Computed values

Q: What does PBE0 give for the S–F complex (S_O–Fᵢ) in monoclinic hafnia (remark: S_O–F_i(+3) can rearrange into a lower defect; S_O–F_i can rearrange into a lower defect; the host may rearrange around S_O–F_i(+3); F_i can rearrange into a lower defect)?
A: The binding energy for (S_O-Fᵢ)⁺³ from S_O⁺⁴ + Fᵢ⁻¹ (positive = bound) is 2.31 eV.

Task: estimate the HSE06 result for C on O's site next to Y on Zr's site in monoclinic ZrO2 (P21/c) (remark: the host may rearrange around C_O(+4)).
Answer: binding energy for (C_O-Y_Zr)⁺³ from C_O⁺⁴ + Y_Zr⁻¹ (positive = bound) 1.31 eV

Q: What does HSE06 give for the C–H complex (C_Al–Hᵢ) in alpha-aluminum oxide (R-3c) (remark: C_Al–H_i(-2) has rearranged away from the named sites)?
A: The binding energy for (C_Al-Hᵢ)⁻² from C_Al⁻¹ + Hᵢ⁻¹ (positive = bound) is 3.71 eV.

Q: What does PBE0 give for Mg on Hf's site next to Sr on Hf's site in HfZrO4 (Pc) (an ordered alloy) (remark: the host may rearrange around Mg_Hf–Sr_Hf(-2))?
A: The binding energy for (Mg_Hf-Sr_Hf)⁻² from Mg_Hf⁻² + Sr_Hf⁰ (positive = bound) is 1.19 eV.

Q: What does HSE06 give for the Zr–H complex (Zr_Si–Hᵢ) in alpha-quartz silicon dioxide (P3₂21)?
A: The binding energy for Fermi level at the valence band maximum (positive = bound) is 0.36 eV, the binding energy for Fermi level in the middle of the gap (positive = bound) is 0.36 eV, the binding energy for Fermi level at the conduction band minimum (positive = bound) is 0.50 eV and the binding energy for neutral defects (positive = bound) is 0.32 eV.

Task: estimate the r2SCAN result for the Al–Zr complex (Al_Ga–Zr_Ga) in β-gallium(III) oxide.
Answer: binding energy for (Al_Ga-Zr_Ga)⁺¹ from Al_Ga⁰ + Zr_Ga⁺¹ (positive = bound) 0.04 eV